Calculated properties

Q: What does DFT (PBEsol) give for ordered Ta1.6Nb0.4C [C2/m] (+1.5% uniaxial strain along [100])?
A: The lattice constant a is 19.16 Å, the lattice constant b is 3.095 Å, the lattice constant c is 7.250 Å, the density is 13.62 g/cm³, the mean distance to the nearest neighbour is 2.175 Å and the shortest distance from Ta to its first shell of neighbours is 2.171 Å.

Q: What does LAK give for brookite O2Ti [Pbca]?
A: The mean electron effective mass is 1.60 electron masses.
As measured, O2Ti (anatase, I41/amd) has an electron mass of 1 m_e (approximate).

Task: estimate the DFT (LDA) result for MoP [P-6m2] (-2.4% uniaxial strain along [0001]).
Answer: density of states within about 0.2 eV of the Fermi level 0.409 states/eV per atom, mean Fermi velocity 6.030 10⁵ m/s, energy relative to the unstrained cell 11.09 meV/atom and uniaxial stress, positive in tension -10.48 GPa

Task: estimate the DFT (PBE) result for Co2NdSi3 [I4/mmm].
Answer: formation energy -0.57 eV per atom